DFT results

We ran GGA-PBEsol on the band of the O-H stretch of OH bonded to Hf (the lower in wavenumber of 2 such; one mode per cell) at the reacting site after the step Hf-O-H* + Ti(OMe)4 → Hf-O-Ti(OMe)3* + MeOH (earlier: HfCl4 binds at O-H and loses Cl as HCl, then H2O replaces the grafted group's Cl with OH, releasing HCl (three times)) on α-cristobalite SiO2(101) with 4.9 single silanols per nm² (1.6 nm² cell) (remark: not checked against measurements; the product may have lower forms; rough, from few k-points) and found that its IR intensity per cell summed over both in-plane directions is 63 km/mol.
We ran GGA-PBEsol on the band of the bend of OH bonded to two Hf (the lower in wavenumber of 2 such; 2 modes per cell) at the reacting site before the step O-H* + Si2Cl6 → O-Si(SiCl3)Cl2* + HCl (SiCl3 = trichlorosilyl) on hydroxylated monoclinic HfO₂(1̄11) with terminal and bridging OH densities of 2.3 and 2.3 nm⁻² respectively (cell area 1.3 nm²) (remark: not checked against measurements; rough, from few k-points) and found that its IR intensity per cell summed over both in-plane directions is 270 km/mol.
When the band of the antisymmetric Si-C stretch of C bonded to four Si (mixed with the rock of SiH3 bonded to Si; rock of SiH2 bonded to C and Si; the lower in wavenumber of 2 such; one mode per cell) at the reacting site after the step Si2H6(g) → Si2H5* + H* (at the two atoms of one dimer (bare Si and bare C)) on clean Si(001)-2×1 (2.4 nm² cell) is calculated with GGA-PBEsol (remark: not checked against measurements; the product may have lower forms; less sure, as it couples to atoms that were held), the infrared intensity I⊥ (per cell, field perpendicular to the surface plane) is 0.3 km/mol.
When the band of the rock of NH2 bonded to two Si (one mode per cell) at the reacting site before the step N-MoF5* + NH3 → N-MoF4(NH2)* + HF (earlier: MoF6 binds at N-H and loses F as HF; one surface proton had also moved) on β-Si₃N₄(0001) with surface densities of 6.0 nm⁻² for NH₂ and 6.0 nm⁻² for NH (cell area 1.5 nm²) is calculated with r2SCAN+rVV10 (remark: not checked against measurements), the infrared intensity I⊥ (per cell, field perpendicular to the surface plane) is 3.5 km/mol.